PBEsol predicts that a perovskite SrZrO3 supercell of 8 formula units with 1 Sr replaced by La and another 1 by Na (lowest-energy ordering sampled, stress-free Pm structure, pseudocubic axes labeled so that a ≤ b ≤ c) (remark: the same calculation in PBEsol on the r2SCAN+rVV10 structure missed its lab check) has a high-frequency dielectric constant along a of 4.67, an ε∞ along b of 4.70 and an optical-frequency dielectric constant for E ∥ c of 4.70. HSE06 predicts that Si_Al-Zr_Al in aluminium nitride (lowest-energy configuration for each charge state) (remark: not checked against measurements) has a ΔEf (q = +1, EF = E_VBM) at a hydrostatic volume change ΔV/V0 = -1.5% of 121 meV, a ΔEf (q = +1, EF = E_VBM) at a hydrostatic volume change ΔV/V0 = +1.5% of -116 meV, an E_form(ε_biax = -2%) − E_form(ε_biax = 0), (001) plane, q = +1, EF = EV of 236 meV, an E_form(ε_biax = +2%) − E_form(ε_biax = 0), (001) plane, q = +1, EF = EV of -206 meV, an E_form(ε = -1%) − E_form(ε = 0), uniaxial σ ∥ [100], q = +1, EF = EV, lowest-energy orientation of 6 meV and an E_form(ε = +1%) − E_form(ε = 0), uniaxial σ ∥ [100], q = +1, EF = EV, lowest-energy orientation of -69 meV. r²SCAN ΔSCF gives Y_Hf-H_i in hafnium zirconate (Pc) (polar orthorhombic phase, Hf and Zr in alternate (001) planes, charge -2, atom: Y with 7 O at 2.23 to 2.43 Å and 1 H at 2.38 Å, part of the defect) (remark: such values missed their lab check, which had only other elements) an Y 3d core-level shift with respect to Y_Hf in the -1 charge state of 0.11 eV, an Y 3d BE shift due to initial-state effects, relative to the Y-on-Hf defect at q = -1 of 0.20 eV and a final-state contribution to the Y 3d core-level shift relative to Y on the Hf site in charge state -1 of -0.09 eV. r²SCAN+rVV10//rev-vdW-DF2 predicts that the transfer of one iodine atom from AlI3* to the surface, leaving AlI2*, on Al/Rh-terminated RhAl(110) with Rh preadsorbed at an areal density of 15.8 nm⁻² (slab cell with a surface area of 1.01 nm²) (remark: the same calculation in rev-vdW-DF2 missed its lab check on clean surfaces' barriers; the surface itself rearranges) has a transition-state level on the energy profile, with the gas-phase reactant as zero of -5.24 eV. r²SCAN with half a core hole gives the mean spectrum of 8 random O atoms in amorphous oxide of In and Zn in the atomic ratio 1:2 (quenched sample no. 6, free of defects, convolved with a 1 eV broadening function, energies calibrated on the observed peak of ZnO) (remark: not checked against measurements; a learned potential made the glass) an O K-edge XAS cross section at the maximum of the sole peak of 0.96 Mb. r2SCAN predicts that cubic beryllium telluride(100) (F-43m) (19.8 Å slab cut with a step profile, in-plane cell lengths 5.66 and 5.66 Å, Te lying 0.05 Å inward of the outermost atom) (remark: the clean faces are a reconstruction, which may need heat to form; may depend on the slab's thickness) has a q_Bader of -1.50 e and a minimum Te-Be distance of 2.205 angstrom. r²SCAN+rVV10 gives one triplet O2 molecule in GeS2 (amorphous) (energetically preferred site in one glass model, centered 3.1 Å from the nearest atom of the unperturbed network, closest approach O–S at 3.09 Å, guest at rest) (remark: a learned potential made the glass; the search can miss sites where the gas takes an electron or reacts) a Bader charge q_mol of the molecule of -0.07 e, a molecular spin moment ratio μ_mol/μ_free of 0.98, an intramolecular bond distance of 1.227 angstrom, a largest single-atom displacement of the glass network of 0.29 angstrom and a distortion energy of the glass matrix of 0.04 eV. r2SCAN gives an added bromine atom in amorphous W2N (ensemble average over cells, no zero-point contribution) (remark: not checked against measurements; the glass itself settled at a saddle, which makes this unsure; an unconverged hop may be higher; leaves out a cell with no converged saddle; for H in metallic glasses such barriers are mostly above the measured ones; a learned potential made the glass) an activation energy Qp for permeation from gaseous Br2 on a per-atom basis of 5.62 eV.